Crystal & Space group & Method & Result \\
\hline
rhombohedral Ra₃(AsO₄)₂ & R-3m & r²SCAN & V_zz(As) -1.69 ×10²¹ V/m²; (V_xx − V_yy)/V_zz at the As site 0.00; absolute value of eQV_zz/h at the arsenic nucleus 12.7 MHz; position of the highest-frequency peak in the arsenic NQR spectrum 6.35 MHz \\
ScPd8Bi2 & Immm & r²SCAN & V_zz(Sc) 0.23 ×10²¹ V/m²; (V_xx − V_yy)/V_zz at the Sc site 0.79; absolute value of eQV_zz/h at the scandium nucleus 1.20 MHz; position of the highest-frequency peak in the scandium NQR spectrum 0.240 MHz; V_zz(Bi) -19.2 ×10²¹ V/m²; (V_xx − V_yy)/V_zz at the Bi site 0.56 \\